DFT results

Ba4ZrTi3O12 (R-3m) was studied in r2SCAN, where its electron effective mass in the ab plane equals 0.94 mₑ and its electron effective mass along the c axis equals 0.78 mₑ. Within r2SCAN+rVV10, K3SmHo2Te6 (#12) is found to have an electron effective mass along [010] of 0.41 mₑ, a me* along a of 0.41 mₑ and an effective electron mass along c* of 0.73 mₑ. Within r2SCAN, FeAu2CrS4 (#164) is found to have an electron effective mass in the ab plane of 1.0 mₑ and an electron effective mass along the c axis of 14 mₑ. Ac3O4I (#123) was studied in r2SCAN, where its electron effective mass in the ab plane equals 0.29 mₑ and its electron effective mass along the c axis equals 1.2 mₑ. Within r2SCAN+rVV10, Ga2ZrI6 (R-3) is found to have an electron effective mass in the ab plane of 4.4 mₑ and an electron effective mass along the c axis of 4.4 mₑ. Rb2Tm2PuS6 (#12) was studied in r2SCAN+rVV10, where its me* along a equals 20 mₑ and its electron effective mass along [010] equals 42 mₑ. PrTeCl (#129) was studied in r2SCAN+rVV10, where its electron effective mass in the ab plane equals 0.30 mₑ and its electron effective mass along the c axis equals 0.82 mₑ. Na4Y3InO8 (R-3m) was studied in r2SCAN, where its electron effective mass in the ab plane equals 0.35 mₑ and its electron effective mass along the c axis equals 0.55 mₑ. Within r2SCAN+rVV10, RbKNpBr6 (#163) is found to have an electron effective mass along the c axis of 31 mₑ. Within r2SCAN+rVV10, C16H10Br12 (#2) is found to have an effective electron mass at 18° to the b* axis of 2.1 mₑ, an electron effective mass in a direction tilted 12 degrees from the a axis of 4.1 mₑ and a me* (11° from c*) of 12 mₑ. Within r2SCAN, triclinic CaSi2O5 is found to have an effective mass of conduction electrons along a direction inclined 34° to the reciprocal lattice vector a* of 0.43 mₑ, an effective electron mass along a direction 27° from [010] of 0.50 mₑ and a me* (27° from c*) of 0.51 mₑ. K2SrFeO4 (#82) was studied in r2SCAN+U, where its electron effective mass in the ab plane equals 26 mₑ and its electron effective mass along the c axis equals 29 mₑ. Within r2SCAN+rVV10, Cs3Pb2US6 (#12) is found to have an electron effective mass along an axis tilted 10 degrees from [10−1] of 3.4 mₑ, an electron effective mass along an axis tilted 17 degrees from [101] of 5.9 mₑ and an electron effective mass along [010] of 8.2 mₑ. Within r2SCAN+rVV10, C18H12Cl4 (#14) is found to have an electron effective mass along [010] of 3.5 mₑ, an effective electron mass along c* of 4.2 mₑ and a me* along a of 5.7 mₑ. Within r2SCAN, LiPdF5 (#15) is found to have an electron effective mass along the c axis of 0.66 mₑ, an electron effective mass perpendicular to the bc plane of 11 mₑ and an electron effective mass along [010] of 45 mₑ. Within r2SCAN+rVV10, KNaSc2Cl8 (P2/m) is found to have an electron effective mass along [010] of 0.85 mₑ. Within r2SCAN, Pd2OF2 (#141) is found to have an electron effective mass in the ab plane of 6.3 mₑ and an electron effective mass along the c axis of 1.4 mₑ. ZnNi3O7 (#148) was studied in r2SCAN+U, where its electron effective mass in the ab plane equals 1.9 mₑ and its electron effective mass along the c axis equals 2.1 mₑ. Rb3AsBr6 (#14) was studied in r2SCAN+rVV10, where its electron effective mass along [010] equals 1.1 mₑ, its me* along a equals 1.9 mₑ and its effective electron mass along c* equals 4.5 mₑ. Within r2SCAN+rVV10, InGaSeS2 (#36) is found to have a me* along a of 0.22 mₑ, an electron effective mass along the c axis of 0.22 mₑ and an electron effective mass along [010] of 0.23 mₑ. Within r2SCAN+rVV10, C10H18O6Zn (P21/c) is found to have an electron effective mass along the c axis of 0.82 mₑ and an electron effective mass along [010] of 12 mₑ. Within r2SCAN, Y2InSbO7 (Imma) is found to have an electron effective mass along [010] of 0.39 mₑ, an electron effective mass along the c axis of 0.39 mₑ and a me* along a of 0.40 mₑ. Within r2SCAN, V3AsO9 (#9) is found to have an effective electron mass m*e (∥ [10−1]) of 1.8 mₑ, an electron effective mass along [010] of 2.6 mₑ and an electron effective mass along an axis tilted 22 degrees from [101] of 3.5 mₑ. Ta4S9Br8 (#107) was studied in r2SCAN+rVV10, where its electron effective mass in the ab plane equals 3.0 mₑ and its electron effective mass along the c axis equals 5.2 mₑ.